Computed values

PBEsol gives Si: the Si(001) surface with 1 Cl and 2 H added, structure ca25c1 an energy from the start of -1.11 eV.